First-principles data

- N2H4* → 2 NH2* on O-precovered Ru(0001) (5.9 O/nm²), 1.02 nm² cell: harmonic transition-state theory on rev-vdW-DF2 (remark: this method missed its lab check on clean surfaces' barriers; any barrier to entering the layer is left out) log10 γ (reaction probability per gas-phase collision with the surface, no blocking by the layer, 300 °C) 0.0
- the reaction Al(N(CH3)2)3* → Al(N(CH3)2)2* + N(CH3)2* on Al-terminated θ-CuAl2(001) precovered with 2.2 dmap per nm², 1.83 nm² cell, dmap: 1-dimethylamino-2-propoxide: harmonic transition-state theory on rev-vdW-DF2 (remark: this method missed its lab check on clean surfaces' barriers; the surface itself rearranges; the layer rearranges into a higher form than its reference, and a lower one may exist; any barrier to entering the layer is left out; may be too fast, as any rise to the separated fragments isn't counted) log10 γ (reaction probability per gas-phase collision with the surface, no blocking by the layer, 300 °C) -7.4
- dissociation of adsorbed SiHCl3 into adsorbed SiCl3 and adsorbed H on Ni-terminated δ-Ni2Si(100), axes ordered b < a < c, at a CO precoverage of 5.7 nm⁻², cell cross-section 1.05 nm^2: harmonic transition-state theory on optB88-vdW//rev-vdW-DF2 (remark: the same calculation in rev-vdW-DF2 missed its lab check on clean surfaces' barriers; the layer rearranges into a higher form than its reference, and a lower one may exist; may be too fast, as any rise to the separated fragments isn't counted) log10 γ (reaction probability per gas-phase collision with the surface, no blocking by the layer, 300 °C) 0.0
- reaction TiCpCl3* → TiCl3* + (Cp)* on Si-terminated C54-TiSi2(111) precovered with 8.8 Si per nm², cell cross-section 1.36 nm^2: harmonic transition-state theory on RPBE//rev-vdW-DF2 (remark: may be too fast, as any rise to the separated fragments isn't counted) log₁₀ of the surface reaction probability per collision from the gas phase at 300 °C -26.1
- reaction AlI3* → AlI2* + I* on Al-terminated γ-TiAl(110) precovered with 3.7 CH3CH(CH3)O per nm², cell cross-section 1.37 nm^2: harmonic transition-state theory on rev-vdW-DF2 (remark: this method missed its lab check on clean surfaces' barriers; the saddle has no imaginary mode on a rigid slab; the layer rearranges into a higher form than its reference, and a lower one may exist; the search may have missed a lower arrangement of the layer; the barrier may be too low, as DFT didn't follow the whole path; any barrier to entering the layer is left out; an earlier saddle may be higher; may be too fast, as any rise to the separated fragments isn't counted) log10 γ (reaction probability per gas-phase collision with the surface, no blocking by the layer, 300 °C) -1.1
- surface reaction MoOF4_ads → MoF4_ads + O_ads on Mo(110) with 10.7 × 10¹⁴ cm⁻² of preadsorbed CO, cell cross-section 1.12 nm^2: harmonic transition-state theory on RPBE//rev-vdW-DF2 (remark: the barrier may be far too high, as the path may not begin at the reactant's lowest pose; the saddle has no imaginary mode on a rigid slab; any barrier to entering the layer is left out; may be too fast, as any rise to the separated fragments isn't counted) log10 γ (reaction probability per gas-phase collision with the surface, no blocking by the layer, 300 °C) -21.9
- reaction Co(iPr-dad)2* → Co(iPr-dad)* + iPr-dad* on Co/Si-terminated CoSi(100) precovered with 20.5 Co per nm², 1.56 nm² cell, iPr-dad: 1,4-diisopropyl-1,4-diazabutadiene: harmonic transition-state theory on RPBE//rev-vdW-DF2 (remark: the barrier may be far too high, as the path may not begin at the reactant's lowest pose; the surface itself rearranges; may include the slab's own magnetism; DFT didn't follow the whole path; may be too fast, as any rise to the separated fragments isn't counted) log₁₀ of the surface reaction probability per collision from the gas phase at 300 °C -27.5
- the reaction NH3* → NH2* + H* on Rh(111) precovered with 1.3 hfac per nm², 1.57 nm² cell, hfac: hexafluoroacetylacetonate: harmonic transition-state theory on r²SCAN+rVV10//rev-vdW-DF2 (remark: the same calculation in rev-vdW-DF2 missed its lab check on clean surfaces' barriers; any barrier to entering the layer is left out; the slab's lower magnetic state isn't used) log10 γ (reaction probability per gas-phase collision with the surface, no blocking by the layer, 300 °C) -2.7
- the reaction WO2Cl2* → WOCl2* + O* on Si-terminated tetragonal WSi2(112) precovered with 18.5 W per nm², 1.24 nm² cell: harmonic transition-state theory on optB88-vdW//rev-vdW-DF2 (remark: the same calculation in rev-vdW-DF2 missed its lab check on clean surfaces' barriers; the barrier may be too high, as the path starts above the reactants' lowest state; the surface itself rearranges; the layer is metastable; only an estimate, as no saddle converged; may be too fast, as any rise to the separated fragments isn't counted; further bonds break past the saddle) log₁₀ of the surface reaction probability per collision from the gas phase at 300 °C 0.0
- Ni(CO)4* ⟶ Ni(CO)3* + CO* on Ni/Si-terminated NiSi(111) with an Cl areal density of 5.2 atoms per nm², cell cross-section 1.16 nm^2: harmonic transition-state theory on RPBE//rev-vdW-DF2 (remark: the barrier may be far too high, as the path may not begin at the reactant's lowest pose; the layer rearranges into a higher form than its reference, and a lower one may exist; the search may have missed a lower arrangement of the layer; the barrier may be far too high, as the top wasn't joined to the reactant; no saddle, as the path falls straight to the products; may be too fast, as any rise to the separated fragments isn't counted) log10 γ (reaction probability per gas-phase collision with the surface, no blocking by the layer, 300 °C) -25.2
- reaction Ir(EtCp)(chd)* → Ir(EtCp)* + chd* on Ir(211) precovered with 7.7 NH per nm², 1.82 nm² cell, chd: 1,3-cyclohexadiene: harmonic transition-state theory on r²SCAN+rVV10//rev-vdW-DF2 (remark: the same calculation in rev-vdW-DF2 missed its lab check on clean surfaces' barriers; the barrier may be too high, as the path starts above the reactants' lowest state; may be too fast, as any rise to the separated fragments isn't counted) log10 γ (reaction probability per gas-phase collision with the surface, no blocking by the layer, 300 °C) 0.0
- dissociation of adsorbed Al(CH3)3 into adsorbed Al(CH3)2 and CH3 on the Al/Ir-terminated IrAl(110) surface already bearing 7.8 CH3 per nm², cell cross-section 1.02 nm^2: harmonic transition-state theory on r²SCAN+rVV10//rev-vdW-DF2 (remark: the same calculation in rev-vdW-DF2 missed its lab check on clean surfaces' barriers; the surface itself rearranges; the layer rearranges into a higher form than its reference, and a lower one may exist; getting through the layer probably has a higher barrier; no saddle was found on the path) log10 γ (reaction probability per gas-phase collision with the surface, no blocking by the layer, 300 °C) -16.3